Calculated properties

- quartz (silicon(IV) oxide) (P3221), Zr_Si, in the q = 0 charge state: r²SCAN Bader charge of one O atom 3.9 Å from the defect center -1.61 e
- monoclinic hafnium(IV) oxide (P21/c), nearest-neighbor Si_Hf–Sn_Hf pair, charge -2, atom: O with 1 Si at 1.66 Å, 1 Hf at 2.10 Å and 1 Sn at 2.42 Å, 1.7 Å from the defect: r²SCAN net Bader charge on O in the ground state -1.50 e, O Bader charge variation ΔQ with respect to the perfect lattice -0.21 e